## RbTiSe2 (space group C2/c), (001) surface, 5.5 Å film
SevenNet-0 (machine-learned potential) results
surface energy per unit area: 0.5 J m⁻²

## Ti$_2$Zr$_2$N$_3$ (space group C2/m), (001) surface plane, film 10.2 angstroms in thickness
r2SCAN meta-GGA results
surface energy per unit area: 2.1 J m⁻²

## ZnRhIrSi (space group F-43m), (110) surface plane, film 10.4 angstroms in thickness
PET-MAD-S 1.6 (machine-learned potential) results
surface energy per unit area: 1.6 J m⁻²

## half-Heusler IrTaGe, (110) surface plane, film 8.4 angstroms in thickness
DFT (PBEsol) results
surface energy per unit area: 2.6 J m⁻²

## ZnCsBr$_3$ (space group C2/m), (001) surface plane, film 17.4 angstroms in thickness
HSE06 hybrid DFT results
surface energy per unit area: 0.0 J m⁻²

## KIrS2 (space group P-3m1), (11-20) surface, 3.7 Å film
MS-PBEl results
remark: doubtful: it includes the strain energy of another functional's geometry
surface energy per unit area: 0.6 J m⁻²

## Ga$_3$Pd (space group Cmcm), (100) surface plane, film 8.5 angstroms in thickness
optB88-vdW results
remark: doubtful: it includes the strain energy of another functional's geometry
surface energy per unit area: 0.9 J m⁻²

## AuCo$_2$Hf$_2$ (space group P4/mbm), (100) surface plane, film 3.5 angstroms in thickness
PBEsol+SOC results
remark: doubtful: it includes the strain energy of another functional's geometry
surface energy per unit area: 2.2 J m⁻²

## MgCuS2 (space group P3m1), (11-20) surface, 7.6 Å film
PET-MAD-S 1.6 (machine-learned potential) results
surface energy per unit area: 0.5 J m⁻²

## Al$_2$MnTi (space group P4/mmm), (110) surface plane, film 5.9 angstroms in thickness
r2SCAN meta-GGA results
surface energy per unit area: 1.7 J m⁻²

## AlRuMo (space group I4mm), (110) surface plane, film 4.2 angstroms in thickness
DFT (PBEsol) results
surface energy per unit area: 2.7 J m⁻²

## Ga$_3$ZnCo$_4$ (space group P4/mmm), (110) surface plane, film 4.0 angstroms in thickness
DFT (PBEsol) results
surface energy per unit area: 1.9 J m⁻²